DFT results

A freestanding sheet of CdI2-type magnesium iodide (P-3m1, #164) (layer count 2) was studied in r²SCAN+D3(BJ), where its E_vac − E_VBM equals 6.71 eV.

Within GGA-PBE, a freestanding sheet of Ge5CP6 is found to have an E_vac − E_VBM of 5.54 eV.

A sheet of GaGeTe was studied in GGA-PBE, where its E_vac − E_VBM equals 5.02 eV.

A (100) slab of Si2CGe (Pmn2_1, #31) (6.9 Å slab) was studied in WC, where its E_vac − E_VBM equals 4.81 eV.

Within HSE, the (010) surface of Hg3S2Se (Cm) (19.0 Å film) is found to have an E_vac − E_VBM of 5.84 eV.

Within PBE0@PBE, a (010) slab of TaNbO5 (Cm, #8) (5.8 Å slab) is found to have an E_vac − E_VBM of 7.83 eV.

A (110) slab of B2 rubidium iodide (18.5 Å slab) was studied in GGA-PBEsol, where its E_vac − E_VBM equals 4.98 eV. Measurements on RbI (Fm-3m) find an ionisation energy of 7.3 eV (photoemission threshold).

A freestanding sheet of Ge5SiAsP5 (Cm, #8) (layer count 3) was studied in PBEsol+D3(BJ) (remark: doubtful), where its E_vac − E_VBM equals 4.96 eV.

A freestanding sheet of PbHgTe2 (R3m, #160) (layer count 3) was studied in PW91 (remark: doubtful), where its E_vac − E_VBM equals 4.93 eV.

A (11-20) slab of ordered CdSe0.5Te0.5 (R3m, #160) (4.5 Å slab) was studied in GGA-PBEsol, where its E_vac − E_VBM equals 5.54 eV.

The (010) surface of Zn2CdHg3Te6 (Cm) (13.4 Å film) was studied in DFT-LDA, where its E_vac − E_VBM equals 5.23 eV.

A freestanding sheet of beryllium chloride (P-3m1, #164) (layer count 3) was studied in optB88-vdW, where its E_vac − E_VBM equals 7.85 eV.